Computed values

Y$_{3}$ThGe$_{3}$ in R3c by DFT-r2SCAN -> bulk modulus 73 GPa
Cs$_{16}$Rb$_{8}$La$_{8}$H$_{4}$OF$_{42}$ in P1 by DFT-r2SCAN -> bulk modulus 23 GPa